Within r²SCAN+rVV10, AgAsBa4 in R-3m, #166 (remark: the magnetic order is undecided) is found to have a net spin moment of 0.13 μB/atom.
Within r²SCAN+rVV10, CdSe4Zn3 in P63mc, #186 is found to have a net spin moment of 0.00 μB/atom.